First-principles data

- Na<sub>2</sub>InGaSe<sub>4</sub> (sodium indium gallium selenide) (I-4): HSE06 calculated smallest direct gap 2.592 eV
- Lu-Pd compound Lu<sub>3</sub>Pd<sub>4</sub> (R-3), Pd-site Cu (Cu<sub>Pd</sub>) (site 2 of 3), 1/16 substitution: BEEF-vdW density of states within about 0.4 eV of the Fermi level 0.513 states/eV per atom
- Cu<sub>2</sub>P (copper phosphide), slab model of the (111) surface, ~12 Å thick: HISS+SOC calculated band gap 0.00 eV
- Ru-Ga-Al compound Ru<sub>3</sub>Ga<sub>2</sub>Al (Cmmm), (010) surface plane, 6.3 Å slab: r²SCAN work function 4.63 eV
- SrRuSi<sub>2</sub> (strontium ruthenium silicide), slab model of the (010) surface, thickness ≈ 8 Å, indices referred to the ordered cell, Co substituted for the outermost Ru: HSE06 density of states within about 0.2 eV of the Fermi level 0.353 states/eV per atom
- SnGeO<sub>4</sub> (Pmmm), (100) surface plane, 7.6 Å slab: rigid-ion Morse (force field) surface energy 2.39 J/m²
- Sr-Pt-Ni-Al compound Sr<sub>2</sub>Pt<sub>3</sub>NiAl<sub>4</sub> (C222), Sr-site Hf (Hf<sub>Sr</sub>), 1/6 substitution: SevenNet-l3i5 (machine-learned potential) substitution energy 0.50 eV
- MgCd<sub>3</sub>Hg<sub>2</sub>Te<sub>6</sub> (magnesium cadmium mercury telluride) (P1): v2-sregTM calculated widest gap near the Fermi level 0.506 eV, calculated gap between filled and empty levels 0.506 eV
- Ag-Pt-Cu compound Ag<sub>4</sub>PtCu<sub>3</sub> (C2/m): r²SCAN volume 15.0 Å³ per atom
- Ti<sub>4</sub>GaGe<sub>7</sub> (titanium gallium germanide) (C2): AM05 density of states within about 0.4 eV of the Fermi level 0.295 states/eV per atom
- SrBe<sub>2</sub>P<sub>2</sub> (strontium beryllium phosphide) (I4/mmm), (100) surface plane, 9.1 Å slab: r²SCAN surface energy 1.11 J/m²
- WV2O6 (P42/mnm), (100) surface, 4.6 Å film: HSE06 magnetic moment 0.44 μB per atom
- YNiGe<sub>2</sub> (yttrium nickel germanide) (Cmcm), (100) surface plane, 10.1 Å slab: HSE03 density of states within about 0.2 eV of the Fermi level 0.468 states/eV per atom
- HgZn<sub>2</sub>S<sub>2</sub>Te (P3m1), neutral vacant Hg site (Va<sub>Hg</sub>), 24-atom supercell, elemental reference states: HSE06 (remark: doubtful: it includes the strain energy of another functional's geometry) formation energy 2.67 eV
- Al<sub>3</sub>P<sub>2</sub>Sb (Imm2): r2SCAN+D4 (remark: doubtful: it includes the strain energy of another functional's geometry) formation energy -0.52 eV per atom
- Ba-Mg-Ga compound Ba<sub>2</sub>Mg<sub>2</sub>Ga (C2/c): PBEsol formation energy -0.19 eV per atom
- In<sub>3</sub>GaPAs<sub>3</sub> (Cm), (010) surface plane, 4.2 Å slab: PBEsol+D3 electron affinity 3.47 eV
- Sr<sub>2</sub>Pd<sub>6</sub>BSi (C2/m), neutral vacant Sr site (Va<sub>Sr</sub>), cell size N<sub>atoms</sub> = 30: HSE06 density of states within about 0.4 eV of the Fermi level 0.316 states/eV per atom
- Sr2Ga3 (Fdd2), Ge substituting for Ga (10-fold site), 1 in 18: HSEsol density of states within about 0.4 eV of the Fermi level 0.381 states/eV per atom
- La-Rh-In compound La<sub>4</sub>RhIn (C2/c), (001) surface plane, 11.2 Å slab: r2SCAN+SOC (remark: doubtful: it includes the strain energy of another functional's geometry) surface energy 0.85 J/m²
- Hf-Zr-Pd compound Hf<sub>3</sub>ZrPd<sub>2</sub> (P4mm): PET-OMAD-S (machine-learned potential) bulk modulus 130 GPa
- diamond (C): SCC-DFTB (tight binding) calculated widest gap near the Fermi level 6.935 eV, calculated gap between filled and empty levels 6.935 eV; vs measured: band gap 5.4 eV (diamond, 0 K)
- IrPd3As8 (R-3), (0001) surface, 10.4 Å film: r2SCAN+SOC (remark: doubtful: it includes the strain energy of another functional's geometry) surface energy 1.32 J/m²
- Ga6Al4As5P3Sb2 (C2): GFN1-xTB (tight binding) volume 23.5 Å³ per atom